DFT results

crystal; space group; system; theory; remark; result
cubic gallium(III) antimonide; F-43m; yttrium on a gallium site at an antiphase domain boundary lying on (110), charge 0; r²SCAN (VASP); -; relaxation volume (far from the fault) 25.8 Å³
Me3SiCl/Rh(111) (clean surface); -; coverage 1.01 per nm², intact; r²SCAN+rVV10; "this method missed its lab check; at best metastable, as a reacted form is lower in r2SCAN+rVV10"; adsorption energy (negative if bound) -0.89 eV
hydrogen abstraction from CH3OH* by acac*, yielding CH3O* and Hacac*, on Ni(111); -; Hacac: acetylacetone (enol), acac: acetylacetonate; harmonic transition-state theory on rev-vdW-DF2; this method missed its lab check on barriers; "log10 of the forward rate constant in s⁻¹ (200 °C, per site at unit coverages) 11.7; log10 of the forward rate constant in s⁻¹ (300 °C, per site at unit coverages) 11.7; log10 of the forward rate constant in s⁻¹ (400 °C, per site at unit coverages) 11.8; log10 of the backward rate constant in s⁻¹ (300 °C, per site at unit coverages) 11.3"
reaction Ti(N(CH3)2)4* → Ti(N(CH3)2)3* + N(CH3)2* on Si-terminated C54-TiSi2(111) precovered with 8.8 Si per nm²; -; 1.82 nm² cell; rev-vdW-DF2; "the barrier may be far too high, as the path may not begin at the reactant's lowest pose; the search may have missed a lower arrangement of the layer; DFT didn't follow the whole path"; "Ti-N distance in the transition state (breaking bond) 1.99 Å; magnitude of the transition state's imaginary frequency (rigid slab) 16 cm-1; net Bader charge on the adsorbate in the transition state 0.09 e; zero-point correction to the forward barrier -0.06 eV"
alpha-moly disilicide; -; -; r2SCAN meta-GGA; not checked against measurements; "product ρλ of resistivity and mean free path (constant mean free path, along a) 64.6 ×10⁻¹⁶ Ω m²; product ρλ of resistivity and mean free path (constant mean free path, along c) 50.0 ×10⁻¹⁶ Ω m²; product ρλ of resistivity and mean free path (constant mean free path, averaged over directions) 58.9 ×10⁻¹⁶ Ω m²"
3-atom Ti cluster on the bare AlN(10-10) surface; -; lowest form found, unreacted with the surface; rev-vdW-DF2; "the same calculation in r2SCAN+rVV10 missed its lab check; a much lower form may have been missed; its magnetic state differs between methods; the flat form isn't level"; energy to detach one atom as an isolated adatom 1.60 eV
amorphous Hf2Si2O5N2; -; reaction Si-O + HF → Si-F + H-O of one molecule with one Si-O bond, at one 1.6 Å bond picked for a low transition state, with the attacked Si bonded to 3 O and 1 N, and the leaving O to 1 Si and 1 Hf at an angle of 137° to the bond; rev-vdW-DF2 on r²SCAN+rVV10 geometries; "the same calculation in r2SCAN+rVV10 missed its lab check on reaction energies; a learned potential made the glass; other bonds change too; the search is unsure in glasses with a metal; the attacked bond doesn't fully break"; reaction energy (from the free gas and the empty glass, negative if favourable) -0.71 eV
Si(100)-(2×1) with the dangling bond of every dimer atom saturated by one Cl; -; "surface Cl atom (bonded to Hf of the adsorbate; 3.2 Å above the adsorbate-free surface's top heavy atom) beside reacted HfI4 (split into ClHfI3 (with Cl from the slab, with no bond to the surface) and I (on Si)), coverage 0.85 per nm²"; r²SCAN on r²SCAN+rVV10 geometries; other products may be lower; "Bader charge of Cl (ground state) -0.58 e; Bader charge of Cl (with the core hole, counting its charge) 0.09 e"
cubic Li-Cd-Pb compound Li2CdPb; F-43m; r2SCAN structure; LAK + Boltzmann transport with a constant mean free path; "the same calculation in r2SCAN missed its lab check; the lattice has imaginary phonons at 295 K in one or more functionals"; ordinary weak-field Hall coefficient at 295 K (negative if electron-like) -10.1 ×10⁻¹⁰ m³/C
scission of surface-bound RuH(PF2)(PF3)2 into surface-bound RuH(PF3)2 and PF2 on Ru(0001); -; -; harmonic transition-state theory on optB88-vdW//rev-vdW-DF2; "the same calculation in rev-vdW-DF2 missed its lab check on barriers; the saddle has no imaginary mode on a rigid slab; an earlier saddle may be higher"; "log10 of the forward rate constant in s⁻¹ (200 °C) 5.5; log10 of the forward rate constant in s⁻¹ (300 °C) 6.8; log10 of the forward rate constant in s⁻¹ (400 °C) 7.8"
amorphous InGaZnO4 (cooled at 270 K/ps); -; Ga atom (bonded to 4 O at 1.83 to 1.84 Å), defect-free, quenched sample 2; r²SCAN with semicore states; "such values missed their lab check; a learned potential made the glass; the sign means little, as η is near 1"; quadrupole coupling C_Q of ⁷¹Ga 14.1 MHz
OH-terminated amorphous Al2O3 (7.2 OH nm⁻²); -; "reaction O-H* + Ru(tmm)(CO)3 → O-Ru(CO)3(tmm·H)* (Ru(tmm)(CO)3 = tricarbonyl(trimethylenemethane)ruthenium) at a full inhibitor layer of butylphosphonic acid (bound by BuPO3H2 + OH* → PC4H10O3* + H2O; 5.4 per nm²), 1.11 nm² cell"; r²SCAN+rVV10; "not checked against measurements; a structure isn't fully relaxed; from a constrained structure, not a true saddle; one patch of a glass that a learned potential made; the reference layer relaxed to a lower form; the slab has a lower form"; "transition-state energy (relative to the separated reactants) 13.06 eV; activation barrier (from the adsorbed state) 13.64 eV; shift of the transition-state energy by the inhibitor (inhibited less uninhibited surface, each at its best site) 12.59 eV"
the gas-phase dissociative electron attachment e⁻ + CF3CF2CH3 → C2F5⁻ + CH3; -; parent molecule: 1,1,1,2,2-pentafluoropropane; PBE0-D3(BJ)//ωB97X-D3(BJ); not checked against measurements; thermochemical threshold energy at 0 K 2.44 eV
gaseous RhCp(CO)(PF3); -; name: carbonyl(cyclopentadienyl)(trifluorophosphine)rhodium; binary-encounter-Bethe (BEB) theory on Hartree-Fock orbitals with an ωB97M-V threshold; "not checked against measurements; Hartree-Fock's electronic state may differ from DFT's"; "electron-impact ionization rate coefficient (Maxwellian electrons, kT = 2 eV) 7.1e-16 m³/s; electron-impact ionization rate coefficient (Maxwellian electrons, kT = 3 eV) 4.5e-15 m³/s; electron-impact ionization rate coefficient (Maxwellian electrons, kT = 5 eV) 2.6e-14 m³/s; electron-impact ionization rate coefficient (Maxwellian electrons, kT = 10 eV) 1.4e-13 m³/s"
clean W(110); -; "surface W atom (bonded to H and 10 W, and to C of the adsorbate; level with the adsorbate-free surface's top heavy atom; one of 3 alike) beside reacted Pt(MeCp)Me3 (split into C8H13Pt (on W) and CH3 (on W)), coverage 0.88 per nm²"; RPBE ΔSCF on r²SCAN+rVV10 geometries; "its lab check passed, but had no case like this; other products may be lower"; "core-level W 4f7/2 binding energy (from the Fermi level, calibrated to one measured line) 31.21 eV; core-level W 4f7/2 binding-energy shift (relative to the substrate's own line) -0.18 eV"
H transfer to the surface, BH2OC(CH3)(CHC(CH3)(O))* → BHOC(CH3)(CHC(CH3)(O))* + H*, on Mo(111); -; -; r²SCAN+rVV10//rev-vdW-DF2; not checked against measurements; reaction energy (each species adsorbed separately) -0.50 eV
first transition state in the aqueous cleavage of the Si-O bond of Si(OSiH3)2(OH)-OSiH3 (a cluster model of SiO2) by water (helped by F⁻); -; "3 further explicit waters, etchant at 1 mol/L, associative path; at this point: Si-O forms"; B3LYP-D4/C-PCM; -; "Si-O distance (bond to the leaving group) 1.687 Å; magnitude of the imaginary frequency 113 cm-1; Si-O distance (forming bond) 2.285 Å; angle between the forming bond and the bond to the leaving group 176 degrees"
zinc-blende Ge0.5Si0.5; -; As-on-Si substitution, in the growth that favours it most, with chemical potentials relative to the elements of -0.24 eV for As and 0 eV for Si; r²SCAN with HSE06 band edges; not checked against measurements; "formation energy with Fermi level at valence band top (charge +1) 0.03 eV; formation energy with Fermi level in mid gap 0.58 eV"
cluster of 5 Au atoms on adsorbate-free tetragonal W2N(001) isostructural with β-Mo2N; -; unreacted with the surface; DFT (PBEsol); "the same calculation in r2SCAN+rVV10 missed its lab check; the surface is metastable, as it has a lower form"; energy of the heaped or upright form less the flat-lying form 2.23 eV
amorphous In-Ga-Zn oxide (In:Ga:Zn = 3:2:1); -; In atom (bonded to 6 O at 2.10 to 2.27 Å), defect-free, quenched sample 1; r²SCAN with semicore states; "such values missed their lab check, which had only other elements; a learned potential made the glass"; quadrupole coupling C_Q of ¹¹⁵In 163 MHz
free pair of neutral argon and potassium atoms; -; lowest electronic state found, classical scattering by the repulsive part of the potential, K striking Ar at rest, by laboratory energy; scalar-relativistic r²SCAN; not checked against measurements; "nuclear stopping cross section (at 198 eV) 375 eV Å²; nuclear stopping cross section (at 594 eV) 614 eV Å²; nuclear stopping cross section (at 1979 eV) 907 eV Å²; nuclear stopping cross section (at 5936 eV) 1170 eV Å²"
Cu; Fm-3m; Cl trapped at a vacancy, vacancies in equilibrium, under 1 bar each of HCl and H2, if no compound forms; r²SCAN+rVV10 on rescaled r²SCAN geometries; not checked against measurements; "log10 of the solubility in Cl atoms per host atom (100 °C) -38.2; log10 of the solubility in Cl atoms per host atom (400 °C) -22.9; log10 of the solubility in Cl atoms per host atom (800 °C) -15.6"
acid–base equilibrium [MnF(H2O)5]²⁺ ⇌ H⁺ + [MnF(OH)(H2O)4]⁺ in aqueous medium; -; -; r²SCAN-D4/SMD//B3LYP-D4 with no outer waters and a literature proton hydration energy; "the same calculation in ωB97M-V/SMD missed its lab check; the method's mean absolute error on like measurements is 4.0 log units"; pKa at 25 °C -6.2
amorphous Si3N4 with surface densities of 4.3 NH2 and 4.3 NH per nm²; -; reaction N-H* + CoCp2 → N-Co(C5H5)* + CpH (CoCp2 = bis(cyclopentadienyl)cobalt), 1.16 nm² cell; HSE06-D3(BJ)//r²SCAN+rVV10; "not checked against measurements; its edge-sharing tetrahedra may be unusually reactive; one patch of a glass that a learned potential made; the slab has a lower form"; "reaction energy (from the separated reactants to the adsorbed products) -0.13 eV; reaction energy (from the separated reactants to the separated products, with the surface annealed) 0.51 eV"